compound  space group  theory  heat of formation [eV per atom]  experiment
Al6Ga6SrO19  P63mc, no. 186  r2SCAN  -2.76  -
BN  R3m  r²SCAN+rVV10  -1.38  BN (phase not stated): formation enthalpy -254.4 kJ/mol, or -1.318 eV/atom (298 K)
BeMgCsClF4  R3m, no. 160  HSE06  -3.11  -
SnOs2Zr3LaBaS  P4/nmm, no. 129  PBEsol  -0.90  -
HfGa5ZnN7  P1, no. 1  r2SCAN  -0.73  -
Sr5As3O12Cl  P63/m, no. 176  r2SCAN  -2.57  -
ErKTe2  R-3m, no. 166  r²SCAN+rVV10  -1.64  -
Ti3LiS6  P-3m1, no. 164  r²SCAN+rVV10  -1.58  -
Tl2TaV5O16  Pm  r2SCAN  -2.41  -
Al25Y2N27  I-4m2, no. 119  r2SCAN  -1.56  -
Be2MgY2Si2O10  P21, no. 4  r2SCAN  -3.25  -
NbCuK2Se4  Fddd, no. 70  r²SCAN+rVV10  -1.08  -
V2CuO6  P-1, no. 2  r2SCAN  -2.10  -
Ti3O3N2  Cmcm, no. 63  r2SCAN  -2.60  -
GeSeS  I41/acd, no. 142  r²SCAN+rVV10  -0.35  -
K2TiO3  Cmcm  r2SCAN  -2.65  formation enthalpy -1610 kJ/mol